Computed values

Q: What does r2SCAN+rVV10 give for GaTeI7 in Pc?
A: The average electron effective mass is 1.20 m0.

Task: estimate the r²SCAN result for MoSi2-type ZnTi2.
Answer: unscreened Drude ħω_p 3.85 eV, smallest principal value of unscreened ħω_p 3.46 eV, first (lowest) plasmon energy 15.86 eV, αs (opaque sample) 44 %, visible light transmittance of a 10 nm film 19 % and bandwidth of hyperbolic dispersion 0.00 eV

Task: estimate the r²SCAN result for CsRb2ZnF6 in P21/c.
Answer: shortest Zn–F bond length 1.92 angstrom, shortest Rb–F bond length 2.78 angstrom and shortest Cs–F bond length 2.81 angstrom

Q: What does r2SCAN shifted to the HSE06 gap + SOC give for monoclinic BeTl2Br4 in P21/m?
A: The RI at 589 nm (along b) is 2.16, the n(589 nm) at 3° from the a axis is 2.18 and the refractive index at 589 nm for light polarized nearly perpendicular to the ab plane is 2.21.